NbIr [P4/mmm] by HSE06+D3 -> heat of formation -0.7 eV/atom
rock-salt SnTe [Fm3̄m], at the r2SCAN geometry by QSGW -> calculated E_g 0.4 eV; vs expt.: band gap 0.18 eV